Computed values

Q: What does rev-vdW-DF2 give for the reaction cyclo[CH(SiCl)CHCHCHCH]* → (Cp)* + SiCl* on Ni/Si-terminated NiSi(111) (remark: the saddle has no imaginary mode on a rigid slab)?
A: The stretched Si-C bond length in the TS geometry (bond breaking) is 2.81 angstrom, the q_ads(TS), net Bader charge is -1.43 e and the ZPE(TS) − ZPE(reactant state) is 0.01 eV.

Task: estimate the r²SCAN-D4//ωB97X-D3(BJ) result for ion-pair production in the gas phase (e + CF3COF → CF2CFO⁺ + F⁻ + e) (parent molecule: trifluoroacetyl fluoride) (remark: not checked against measurements).
Answer: thermochemical threshold E_th(0 K) 11.14 eV